First-principles data

- Co(EtCp)2 adsorbed on hydroxylated α-Al2O3(0001), with 15.3 bridging OH per nm², molecularly adsorbed at 0.73 per nm²: r2SCAN+rVV10 net Bader charge of the adsorbate 0.01 e, E_vac(after adsorption) − E_vac(before adsorption) 0.03 eV, absolute Hirshfeld spin moment of the adsorbate 0.98 Bohr magnetons
- Rh(CH2CHCH2)2 adsorbed on the Rh(111) surface: rev-vdW-DF2 net Bader charge of the adsorbate -0.08 e, work function shift on adsorption at 1 adsorbate per 1.01 nm² -1.01 eV, largest harmonic frequency of the adsorbed species 3099 cm-1
- OH adsorbed on Mo/N-terminated β-Mo2N(001): rev-vdW-DF2 net Bader charge of the adsorbate -0.60 e, work function shift on adsorption at 1 adsorbate per 1.08 nm² 0.03 eV, largest harmonic frequency of the adsorbed species 3583 cm-1
- AlMe3 adsorbed on bare α-MoO3(010), molecularly adsorbed at 0.77 per nm²: r2SCAN+rVV10 (remark: the gap nearly closes, so it's sensitive to the cell and method; at best metastable, as a reacted form is lower in r2SCAN+rVV10) net Bader charge of the adsorbate 0.36 e, E_vac(after adsorption) − E_vac(before adsorption) -0.06 eV
- C2F4 adsorbed on bare Cu(111), coverage 1.14 per nm², intact: r2SCAN+rVV10 net Bader charge of the adsorbate -0.78 e, adsorption-induced work function change 0.68 eV
- H adatom on the Ru(0001) surface with an initial Cl areal density of 7.9 nm⁻², supercell area of 1.02 nm²: rev-vdW-DF2 net Bader charge of the adsorbate -0.20 e, work function change upon adsorption, ΔΦ 0.11 eV, largest harmonic frequency of the adsorbed species 1151 cm-1
- Ir(C2H5)(CO)3 adsorbed on the Al/Ir termination of IrAl(110): rev-vdW-DF2 net Bader charge of the adsorbate -0.84 e, work function shift on adsorption at 1 adsorbate per 1.02 nm² 0.04 eV, largest harmonic frequency of the adsorbed species 3002 cm-1
- CH3C(CH)O adsorbed on the Mo(321) surface: rev-vdW-DF2 net Bader charge of the adsorbate -1.16 e, work function shift on adsorption at 1 adsorbate per 1.11 nm² -0.22 eV, largest harmonic frequency of the adsorbed species 3038 cm-1
- CH2OH adsorbed on the Pt(111) surface: rev-vdW-DF2 net Bader charge of the adsorbate 0.13 e, work function shift on adsorption at 1 adsorbate per 1.29 nm² -0.31 eV, largest harmonic frequency of the adsorbed species 3533 cm-1
- C2H5SH adsorbed on bare Ir(111), molecularly adsorbed at 0.98 per nm²: r2SCAN+rVV10 net Bader charge of the adsorbate 0.23 e, adsorption-induced work function change -1.16 eV
- Si(nPr)(OMe)3 adsorbed on β-Si3N4(0001) with 6.0 NH2 and 6.0 NH per nm², molecularly adsorbed at 0.67 per nm²: r2SCAN+rVV10 net Bader charge of the adsorbate -0.01 e, E_vac(after adsorption) − E_vac(before adsorption) -0.30 eV
- HfCp(NMe2)3 adsorbed on Si(111), with one H on each top Si atom, molecularly adsorbed at 0.87 per nm²: r2SCAN+rVV10 net Bader charge of the adsorbate 0.00 e, E_vac(after adsorption) − E_vac(before adsorption) -0.17 eV
- Al(CH3)Br adsorbed on the W(110) surface: rev-vdW-DF2 (remark: a bond is so stretched that an adsorbate may be little more than its pieces; some starts fell apart, so it may be short-lived) net Bader charge of the adsorbate 0.14 e, work function shift on adsorption at 1 adsorbate per 1.14 nm² -0.38 eV, largest harmonic frequency of the adsorbed species 3021 cm-1
- CH3C(C)CH3 adsorbed on Al-terminated γ-TiAl(110): rev-vdW-DF2 net Bader charge of the adsorbate -2.02 e, work function shift on adsorption at 1 adsorbate per 1.37 nm² -0.16 eV, largest harmonic frequency of the adsorbed species 2988 cm-1
- HF adsorbed on AlN(10-10), with one F on each top Al and one H on each top N, molecularly adsorbed at 1.08 per nm²: r2SCAN+rVV10 net Bader charge of the adsorbate -0.01 e, E_vac(after adsorption) − E_vac(before adsorption) 0.01 eV
- Ta(HN(CH3)2)(N(CH3)2)4(NH2) adsorbed on N-terminated ε-TaN(10-11): rev-vdW-DF2 net Bader charge of the adsorbate 0.05 e, work function shift on adsorption at 1 adsorbate per 1.96 nm² -0.99 eV, largest harmonic frequency of the adsorbed species 3342 cm-1